DFT results

SrH2F4 in Fddd by EV93 → CBM effective mass 0.58 m_e
Nb4Ga2BC in P-3m1 by r²SCAN → crystal density 7.500 g/cm^3, average distance from each atom to its closest neighbor 2.364 Å